Calculations on a neutral vacant Ga site (site 2 of 2) in ordered In$_{0.5}$GaAl$_{0.5}$Se$_3$ [R3] (30-atom cell) with PBE+D3 (remark: doubtful) yield a density of electronic states g(E) within roughly 0.4 eV on either side of the Fermi level of 0.411 states/eV per atom.

With TPSS, we obtain for the Fe-Pt-Ni compound FePtNi$_6$ [Fm$\bar{3}$m] a density of electronic states g(E) within roughly 0.4 eV on either side of the Fermi level of 1.093 states/eV per atom, a near-E$_F$ spin polarization of -58.20 % and a max. atomic spin moment m$_s$ of 3.007 μB.

Calculations on MgY2Ge2 [P4/mbm] with GGA-PBE yield a density of electronic states g(E) within roughly 0.4 eV on either side of the Fermi level of 0.308 states/eV per atom.

Calculations on V2W2S7Se [Pm] with LDA+SOC (remark: doubtful) yield a density of electronic states g(E) within roughly 0.4 eV on either side of the Fermi level of 0.466 states/eV per atom.

Calculations on romarchite (OSn) with r2SCAN+D3(BJ) yield a density of electronic states g(E) within roughly 0.4 eV on either side of the Fermi level of 0.032 states/eV per atom.

With LDA, we obtain for a neutral vacant Te site in AgAlTe$_2$ (silver aluminum telluride) [R$\bar{3}$m] (52-atom cell) (remark: doubtful) a density of electronic states g(E) within roughly 0.4 eV on either side of the Fermi level of 0.264 states/eV per atom.

With rev-vdW-DF2, we obtain for a neutral vacant Te site (next to 3 Ga) in GaGe$_2$SbTe$_5$ [P3m1] (36-atom cell) a density of electronic states g(E) within roughly 0.4 eV on either side of the Fermi level of 0.320 states/eV per atom.

With optB88-vdW, we obtain for MoAs$_2$ (molybdenum arsenide) [C2/m] a density of electronic states g(E) within roughly 0.4 eV on either side of the Fermi level of 0.392 states/eV per atom.

With r²SCAN, we obtain for Si7C [P-1] a density of electronic states g(E) within roughly 0.4 eV on either side of the Fermi level of 0.062 states/eV per atom.

With GGA-PBE, we obtain for B at the Si position in C$_2$SiW [R3m] (1 in 7) a density of electronic states g(E) within roughly 0.4 eV on either side of the Fermi level of 0.352 states/eV per atom.

Calculations on O at the C position in CNZr$_2$ [P4/mmm] (1 in 8) with GGA-PBEsol yield a density of electronic states g(E) within roughly 0.4 eV on either side of the Fermi level of 0.272 states/eV per atom.

With GGA-PBEsol, we obtain for AgSe$_2$Te [I4/mmm] (remark: doubtful) a density of electronic states g(E) within roughly 0.4 eV on either side of the Fermi level of 0.462 states/eV per atom.

Calculations on δ′-NbN [P63/mmc] with LDA yield a density of electronic states g(E) within roughly 0.4 eV on either side of the Fermi level of 0.206 states/eV per atom.

Calculations on As at the N position (next to 1 Hf and 5 Ti) in ordered Hf$_{0.5}$Ti$_{1.5}$N [Amm2] (1 in 8) with GGA-PBEsol yield a density of electronic states g(E) within roughly 0.4 eV on either side of the Fermi level of 0.516 states/eV per atom.

Calculations on LaCu$_2$Ge$_2$ (lanthanum copper germanide) [I4/mmm] with r²SCAN yield a density of electronic states g(E) within roughly 0.4 eV on either side of the Fermi level of 0.262 states/eV per atom.

With r2SCAN+SOC, we obtain for neutral Zn on the Pd site (next to 3 La, 3 Pd and 6 Zn) in La-Y-Pd-Zn compound LaYPd$_5$Zn$_5$ [P3m1] (36-atom cell) a density of electronic states g(E) within roughly 0.4 eV on either side of the Fermi level of 0.403 states/eV per atom.

With GGA-PBE, we obtain for a neutral vacant Co site (site 1 of 2) in ordered Ta$_{0.5}$Nb$_{0.5}$Co$_3$ [P$\bar{6}$m2] (24-atom cell) a density of electronic states g(E) within roughly 0.4 eV on either side of the Fermi level of 1.100 states/eV per atom.

Calculations on a neutral vacant Mo site (site 3 of 5) in TaWMo$_5$P$_7$ (tantalum tungsten molybdenum phosphide) [P3m1] (42-atom cell) with r²SCAN yield a density of electronic states g(E) within roughly 0.4 eV on either side of the Fermi level of 0.388 states/eV per atom.

Calculations on In$_2$Te$_3$ (indium telluride) [Immm] with GGA-PBE yield a density of electronic states g(E) within roughly 0.4 eV on either side of the Fermi level of 0.520 states/eV per atom.

Calculations on Ti$_2$WVO$_8$ (titanium tungsten vanadium oxide) [Cm] with PBE+U yield a density of electronic states g(E) within roughly 0.4 eV on either side of the Fermi level of 0.198 states/eV per atom, a near-E$_F$ spin polarization of 5.06 % and a max. atomic spin moment m$_s$ of 1.842 μB.

Calculations on NbMo3S8 [Pmm2] with LDA yield a density of electronic states g(E) within roughly 0.4 eV on either side of the Fermi level of 0.237 states/eV per atom.

Calculations on a sheet of ZrVS4 with r2SCAN+rVV10 yield a density of electronic states g(E) within roughly 0.4 eV on either side of the Fermi level of 0.391 states/eV per atom, a near-E$_F$ spin polarization of 93.17 % and a max. atomic spin moment m$_s$ of 1.206 μB.

With GGA-PBE, we obtain for ordered Ge$_{1.25}$Si$_{0.75}$C [Pm] a density of electronic states g(E) within roughly 0.4 eV on either side of the Fermi level of 0.069 states/eV per atom.

With GGA-PBEsol, we obtain for LaNiZn [P31m] a density of electronic states g(E) within roughly 0.4 eV on either side of the Fermi level of 0.681 states/eV per atom.